Calculated properties

a-Si$_3$N$_4$ slab terminated by NH$_2$ (4.3 nm⁻²) and NH (4.3 nm⁻²), reaction Mo(CO)6 → Mo(CO)5* + CO at a full inhibitor layer of butyltrihydroxysilane (bound by Si(nBu)(OH)3 + NH2* → SiC4H11O3* + NH3; 3.4 per nm²), less one molecule per cell,, A = 1.16 nm², P = 10 Pa by transition-state theory on ωB97M-V//r²SCAN+rVV10 (remark: not checked against measurements; from a constrained structure, not a true saddle; its edge-sharing tetrahedra may be unusually reactive; one patch of a glass that a learned potential made; the reference layer relaxed to a lower form; the slab has a lower form; with estimated vibrations) → log10 of the net rate per site in s⁻¹, ignoring competing reactions (150 °C) -8.1, log10 of the net rate per site in s⁻¹, ignoring competing reactions (250 °C) -6.6, log10 of the net rate per site in s⁻¹, ignoring competing reactions (350 °C) -5.6
amorphous SiO$_2$ film surface with an areal OH density of 4.1/nm², reaction C6H15OSi* + H* → C6H16OSi at a full inhibitor layer of (tert-butyl)(dimethylamino)dimethylsilane (bound by SiMe2(tBu)(NMe2) + H* → SiC6H15* + C2H7N; 2.1 per nm²), supercell area of 1.45 nm² by transition-state theory on ωB97M-V//r²SCAN+rVV10 (remark: r2SCAN+rVV10 missed its lab check on layers' densities and losses; one patch of a glass that a learned potential made; the adsorbed product is no minimum; the loss may only thin the layer; the products lie above the transition state; the slab has a lower form) → log10 of the net rate per site in s⁻¹, ignoring competing reactions (150 °C) -9.1, log10 of the net rate per site in s⁻¹, ignoring competing reactions (250 °C) -3.5, log10 of the net rate per site in s⁻¹, ignoring competing reactions (350 °C) 0.2, log10 of the net rate per site in s⁻¹, ignoring competing reactions (450 °C) 2.8